hexagonal MoSi₂(101̄1) surface (Si-terminated) containing one Ir-on-Mo point defect at a depth of 4.6 Å by rev-vdW-DF2 → Ir z-coordinate relative to the top atoms of the clean slab (positive towards vacuum) -4.64 Å, distance of Ir from the ideal lattice position 0.10 Å, r(Ir–nearest Si) 2.56 Å, r(Ir–nearest Mo) 3.10 Å, Bader effective charge of Ir -1.15 e, maximum host-atom displacement Δr_max 0.13 Å